DFT results

Compound & Space group & Method & Electrons per atom (filled shells, C 2p) & Band centre from the valence band top (filled shells, C 2p) [eV] & Electrons per atom (filled shells, H 1s) & Band centre from the valence band top (filled shells, H 1s) [eV] & Electrons per atom (filled shells, O 2p) & Band centre from the valence band top (filled shells, O 2p) [eV] \\
\hline
monoclinic C$_{10}$H$_{16}$ClNO & P2$_{1}$, #4 & r2SCAN+rVV10 & 2.9 & -4.40 & 0.6 & -5.27 & 4.8 & -3.66 \\